| formula | theory | remark | result |
|---|---|---|---|
| non-crystalline Hf$_{0.5}$Ti$_{0.5}$O$_{x}$ | r²SCAN with HSE06's shift | a learned potential made the glass | computed Tauc gap 4.20 eV; refractive index at 633 nm 2.251 |
| non-crystalline silicon zirconium boron oxynitride (Si$_{0.56}$Zr$_{0.23}$B$_{0.21}$O$_{0.947}$N$_{0.632}$) | r²SCAN with HSE06's shift | a learned potential made the glass | computed Tauc gap 4.05 eV; refractive index at 633 nm 1.884 |
| non-crystalline S$_{0.5}$Ge$_{0.36}$Sb$_{0.14}$ | r²SCAN with HSE06's shift | a learned potential made the glass; this method failed a lab check: Tauc gap, between like materials | computed Tauc gap 0.919 eV |
| amorphous Sb15Te85 | HSE06 | a learned potential made the glass | computed gap without tail states 1.00 eV |
| non-crystalline Si$_{0.5}$K$_{0.3}$P$_{0.14}$Ge$_{0.06}$O$_{1.62}$ | r2SCAN | a learned potential made the glass | static dielectric constant 5.33 |
| a-(HfO2)0.684(Al2O3)0.316 | r2SCAN | a learned potential made the glass | static dielectric constant 14.8 |
| non-crystalline Si$_{0.3}$Ga$_{0.25}$Zn$_{0.25}$W$_{0.2}$O$_{1.82}$ | r²SCAN+rVV10 | a learned potential made the glass | density 4.542 g/cm³; Young's modulus 60.3 GPa; mean coordination of the cations 4.37; mean bond length 1.824 Å; formation energy -2.27 eV/atom |
| non-crystalline SiBNH (atomic ratio Si:B:N:H = 14:18:37:31, ρ = 2.515 g/cm³) | r2SCAN | a learned potential made the glass | static dielectric constant 7.14 |
| amorphous Zn54Ge26W20 oxide | r2SCAN | a learned potential made the glass | static dielectric constant 11.6 |
| amorphous Hf50Zr26Nb24 oxide | r²SCAN with HSE06's shift | a learned potential made the glass | computed Tauc gap 4.42 eV; refractive index at 633 nm 2.169 |
| non-crystalline Si$_{0.69}$B$_{0.31}$O$_{1.84}$ | r²SCAN+rVV10 | a learned potential made the glass | density 2.145 g/cm³; Young's modulus 54.2 GPa; mean coordination of the cations 3.69; mean bond length 1.556 Å; formation energy -2.86 eV/atom |
| non-crystalline Al$_{0.405}$Y$_{0.26}$Si$_{0.185}$Ta$_{0.15}$O$_{1.74}$ | a learned potential | - | density 4.351 g/cm³; number density 76.21 atoms/nm³; mean coordination of the cations 5.088 |